First-principles data

At the r²SCAN+rVV10 level, CuBiSe₂ (Pnma, orthorhombic) shows a net magnetic moment μ of 0.0 μB/atom.
According to r2SCAN, AlO₄N (P6₁, hexagonal) has a net magnetic moment μ of 0.0 μB/atom.
At the r2SCAN level, ZrAu₄O₄ (I4̄m2, tetragonal) shows a net magnetic moment μ of 0.0 μB/atom.
According to r2SCAN, CoMn4FeN4 (Cmmm) has a net magnetic moment μ of 0.0 μB/atom.
At the r2SCAN level, SrInO₄N (Pmmn, orthorhombic) shows a net magnetic moment μ of 0.0 μB/atom.
According to r2SCAN, Ir₃Mn₅ (Cmmm, orthorhombic) (remark: the magnetic order is undecided) has a net magnetic moment μ of 0.4 μB/atom.
According to r2SCAN, Ag₃Sc₂Ge₃ (Amm2, orthorhombic) has a net magnetic moment μ of 0.0 μB/atom.
According to r2SCAN, Ru₂RhO₆ (P4₂/mnm, tetragonal) has a net magnetic moment μ of 0.0 μB/atom.
According to r2SCAN, MnRu4AlB2 (P-6m2) has a net magnetic moment μ of 0.0 μB/atom.
At the r²SCAN+U level, SrGe₂O₅ (P2₁2₁2₁, orthorhombic) shows a net magnetic moment μ of 0.0 μB/atom.
At the r2SCAN level, monazite NdPO₄ (remark: 4f moments left out) shows a net magnetic moment μ of 0.0 μB/atom.
According to r²SCAN+rVV10, ordered Hf₀.₅Zr₀.₅Se (Pmmn, orthorhombic) has a net magnetic moment μ of 0.0 μB/atom.